AcGaF$_6$ (R-3m) by PBEsol → shear modulus (VRH average) 41.35 GPa, VRH Young's modulus 110.1 GPa, single-crystal elastic constant C11 163.1 GPa, single-crystal elastic constant C12 83.00 GPa, single-crystal elastic constant C13 66.16 GPa
ordered Sn$_{0.5}$Ge$_{0.5}$TaO$_3$ (C2) by mBEEF → ΔE$_f$ -2.25 eV/atom
CaY$_2$As$_2$(101) surface (P4/mbm), 10.5 Å thick by HISS → E$_{vac}$ − E$_{CBM}$ 3.02 eV
ordered Ca$_2$Pt$_4$Al$_{2.75}$Ga$_{0.25}$Si (Imm2) by MS-B86bl → electronic density of states near the Fermi level (within about 0.4 eV) 0.457 states/eV per atom
ordered Cd$_{0.75}$Zn$_{0.25}$Se$_{0.5}$Te$_{0.5}$ (Pmm2), neutral V$_{\mathrm{Cd}}$ defect (site 3 of 3), 32 atoms per supercell by HSE06 → average outward movement of the atoms coordinating the defect site -0.383 Å, greatest distance moved by any host atom 0.804 Å
Cu$_3$Nb$_2$O$_8$ (P-1), Cl$_{\mathrm{O}}$ defect (site 3 of 4), Cl doping level: 12.5% by PBEsol (remark: not the ground state) → electronic density of states near the Fermi level (within about 0.4 eV) 0.364 states/eV per atom, near-E$_F$ spin polarization -55.16 %, net spin magnetisation per cell 2 μB, highest spin moment of any atom 0.503 μB
Mn2Ag2AsS6 (C2/m) by PET-OMat-S (machine-learned potential) (remark: not the ground state) → volume per atom 20.6 Å³/atom
BaAg$_2$GeSe$_3$S (Cm) by SevenNet-l3i5 (machine-learned potential) → volume per atom 27.0 Å³/atom
CaZn$_2$GaAl(100) surface (I-4m2), 4.1 Å thick by r2SCAN → mean nearest-neighbour (NN) spacing 2.601 Å, vertical distance between the film's topmost and bottommost nuclei 2.453 Å, minimum interatomic distance 2.443 Å
RhPt$_4$Cu$_7$ (P-3m1), Au$_{\mathrm{Cu}}$ defect (site 4 of 4), Au doping level: 14.3% by OFR2 → electronic density of states near the Fermi level (within about 0.4 eV) 0.601 states/eV per atom
MgHfPt$_{14}$ (P4/mmm), neutral B$_{\mathrm{i}}$ defect, 32 atoms per supercell by MS-PBEl → electronic density of states near the Fermi level (within about 0.4 eV) 0.963 states/eV per atom
ordered In$_{0.875}$Ga$_{0.125}$As (P2), Ge$_{\mathrm{As}}$ defect (site 4 of 4), 1 in every 16 substituted by PBEsol → a 8.542 Å, cell length b 6.032 Å, unit-cell edge length c 9.576 Å, mean distance between the dopant and its 4 nearest neighbours 2.567 Å, ΔV/V (per-atom volumes) 0.004 %
BiTlF6 (R-3), Pb substituting for Bi, 1 in 4 by LDA → net spin magnetisation per cell 0.982 μB, highest spin moment of any atom 0.253 μB
ordered W$_{0.5}$Mo$_{0.5}$Ge$_2$(010) surface (Cmmm), 12.3 Å thick by r2SCAN → surface formation energy 1.61 J m-2
Mg2Pd (I4/mcm), (100) surface, 12.6 Å film by HISS (remark: doubtful: it includes the strain energy of another functional's geometry) → surface formation energy 1.27 J m-2
Ti$_6$CoCu (I4/mmm) by PET-OMat-S (machine-learned potential) → single-crystal elastic constant C44 73.51 GPa, Poisson's ratio from the Hill-averaged bulk and shear moduli 0.325, aggregate compressional wave velocity V$_P$ 5.732 km/s, transverse sound velocity v$_t$ of the polycrystalline aggregate 2.916 km/s, θ$_D$ from elastic constants 390.9 K
double perovskite MgLa$_2$TiO$_6$, Sc$_{\mathrm{La}}$ defect, 1 in every 8 substituted by r2SCANh → theoretical largest gap near E$_F$ 4.642 eV, theoretical E$_{gap}$ (HOMO-LUMO) 4.642 eV
La2In (Pnma), (001) surface, 19.5 Å film by BLYP (remark: doubtful: it includes the strain energy of another functional's geometry) → surface formation energy 0.67 J m-2
SnSi$_5$ (P1) by PBEsol → theoretical E$_{gap}$ (HOMO-LUMO) 0.059 eV
Ru$_5$Pt$_3$Al$_8$ (Pm-3m) by LAK → index of refraction at 193 nm 2.375, Im(ñ) at 193 nm 1.431
Hf$_2$TaS$_4$Se$_2$ (C2/m), isolated sheet, 1-layer by r2SCAN+SOC (remark: doubtful: it includes the strain energy of another functional's geometry) → ΔE$_f$ -1.47 eV/atom
Fe$_5$PtPd$_4$ (P4/mmm) by PBEsol → single-crystal elastic constant C13 151.4 GPa, single-crystal elastic constant C33 307.1 GPa, single-crystal elastic constant C44 120.1 GPa, highest spin moment of any atom 2.959 μB, Poisson's ratio from the Hill-averaged bulk and shear moduli 0.295, aggregate compressional wave velocity V$_P$ 5.413 km/s
TaCo2Al (Fm-3m), Sb substituting for Ta, 1 in 8 by r2SCAN → a 5.930 Å, mean distance between the dopant and its 8 nearest neighbours 2.582 Å, ΔV/V (per-atom volumes) 0.473 %
Ca2Al2O5 (Ima2), Sc substituting for Ca, 1 in 8 by DSH → theoretical largest gap near E$_F$ 4.425 eV, theoretical E$_{gap}$ (HOMO-LUMO) 2.454 eV, net spin magnetisation per cell 1 μB, highest spin moment of any atom 0.450 μB